Computed values

| formula | system | method | remark | vertical emission energy for radiative capture of a hole by the defect in charge state +1 [eV] | vertical optical transition energy for hole ionization at q = +2 [eV] |
|---|---|---|---|---|---|
| m-hafnia | Ir substitutional on Hf, M_tot = 3 μ_B at q = +2, M_tot = 2 μ_B at q = +1, metastable state at q = +1 | HSE | the spin is unsure; the host also self-traps holes; such energies were too low in their lab check | 0.13 | 1.75 |